DFT results

At the r2SCAN meta-GGA level, the point defect Ga_Sn in kesterite-type CZTSe (1 in 4) shows a substitution energy of -0.63 eV.
According to r2SCAN meta-GGA, Nb substituting for Hf (site 1 of 2) in CaHf4S8 in R-3m (1 in 8) (remark: doubtful) has a substitution energy of 1.70 eV.
According to r2SCAN meta-GGA, the point defect Se_S (site 4 of 10) in NbZr2Hf2S10 in P3m1, trigonal (1 in 30) (remark: doubtful: it includes the strain energy of another functional's geometry) has a substitution energy of 0.43 eV.
According to HSE06 hybrid DFT, the point defect Ca_Ti in cubic titanium disulfide (1 in 16) (remark: doubtful: it includes the strain energy of another functional's geometry) has a substitution energy of 2.34 eV.
At the PET-OMat-S (machine-learned potential) level, the point defect P_Si in GeSiCSn in Pmc21, orthorhombic (1 in 8) shows a substitution energy of 0.53 eV.
According to DFT (PBEsol), the point defect Mg_Hf in cubic hafnium(IV) nitride in I-43d, cubic (1 in 24) has a substitution energy of 4.38 eV.
According to DFT (PBEsol), the point defect H_O (site 3 of 4) in orthorhombic Mn2Ca3O7 in Cmc21, orthorhombic (1 in 28) (remark: not the ground state) has a substitution energy of 2.61 eV.
According to DFT (PBEsol), the point defect Sr_Ca in Ga2Co3Ca in P6/mmm, hexagonal (1 in 6) has a substitution energy of 0.49 eV.
At the DFT (PBEsol) level, the point defect Ga_Cr in Cr3Ge in Pm-3n, cubic (1 in 24) shows a substitution energy of 1.51 eV.
At the HSE06 hybrid DFT level, Eu substituting for Sr in SrSi2 in R-3m (1 in 8) shows a substitution energy of -0.19 eV.
At the r2SCAN+rVV10 level, the point defect N_Se (next to 2 Cu and 2 Ge) in orthorhombic copper germanium selenide (1 in 15) shows a substitution energy of 1.25 eV.
At the r2SCAN+D3(BJ)-ATM level, the point defect Si_Ga (site 2 of 2) in ordered In0.5Ga0.5P in P1, triclinic (1 in 8) shows a substitution energy of 1.65 eV.
At the mBEEF level, the point defect Cd_In in Ga3InP3Sb in Pm, monoclinic (1 in 4) (remark: doubtful: it includes the strain energy of another functional's geometry) shows a substitution energy of 0.66 eV.
According to vdW-DF3-opt1, the point defect I_Cl (site 2 of 3) in TiN3Cl3 in P-1, triclinic (1 in 12) has a substitution energy of 0.97 eV.
According to r2SCAN meta-GGA, the point defect Ge_Cu in stannite ZnCu2SiTe4 (1 in 10) (remark: doubtful) has a substitution energy of 2.20 eV.
At the MACE-MPA-0 (machine-learned potential) level, Sb substituting for P in YRu4P12 in Im-3 (1 in 24) shows a substitution energy of 1.44 eV.
According to OFR2, the point defect Ca_Mg in W2MgO6 in Pmn21, orthorhombic (1 in 4) (remark: doubtful: it includes the strain energy of another functional's geometry) has a substitution energy of -1.68 eV.
According to HSE06 hybrid DFT, the point defect I_Cl in AuBa2O2Cl in R-3m, rhombohedral (1 in 7) (remark: doubtful: it includes the strain energy of another functional's geometry) has a substitution energy of 1.18 eV.
At the BEEF-vdW level, the point defect Cd_Al in AlCoMn2 in F-43m, cubic (1 in 8) (remark: doubtful: it includes the strain energy of another functional's geometry) shows a substitution energy of 1.83 eV.
At the r2SCAN+rVV10 level, the point defect Ti_Zr in ZrFeMnSi2 in I-4m2, tetragonal (1 in 5) (remark: doubtful: it includes the strain energy of another functional's geometry) shows a substitution energy of 0.99 eV.
At the PET-OMat-S (machine-learned potential) level, the point defect Hg_Ga in GaNiCoHf in F-43m, cubic (1 in 8) shows a substitution energy of 1.43 eV.
According to r2SCAN+SOC, Mo substituting for Ti in beta-Ti3Au in Pm-3n (1 in 24) has a substitution energy of 0.26 eV.
At the r2SCAN meta-GGA level, Cu substituting for Fe in Fe2Co3Pt3 in Pmmm (1 in 8) (remark: doubtful) shows a substitution energy of 0.77 eV.
According to DFT (PBEsol), the point defect Ta_Ga (2-fold site) in iron trigallide (FeGa3) in P42/mnm, tetragonal (1 in 24) has a substitution energy of 1.54 eV.